Calculated properties

Task: estimate the OFR2 result for monoclinic Mg2RuInGa2 (C2/m) (remark: doubtful: the cell and its end members may not have kept one structure).
Answer: formation energy referenced to the R-3m phases of Mg2RuGa3 and Mg2RuIn3 20.46 meV/atom